formula & case & theory & remark & result \\
\hline
low-density amorphous InGaZnO₄ (5.53 g/cm³) with one O atom replaced by F & at an O site originally bonded to Ga at 1.81 Å, Zn at 1.92 Å, In at 2.13 Å, Fermi level at the conduction band minimum, against ½F2 and ½O2 & HSE06 (relaxed in HSE06) & a learned potential made the glass; not checked against measurements; one site in one model & formation energy (charge +1) -0.33 eV; formation energy (charge -1) 0.20 eV \\
Al₀.₈₃Sc₀.₁₇N (wurtzite), In content 12.5% of cation sites & stress-free, one quasi-random Al34Sc8In6N48 cell, single domain & hybrid DFT (HSE06) & not checked against measurements & piezoelectric constant e33 1.78 C/m²; piezoelectric constant e31 -0.65 C/m²; piezoelectric constant e15 -0.32 C/m²; piezoelectric constant e31,f of a clamped film -1.42 C/m² \\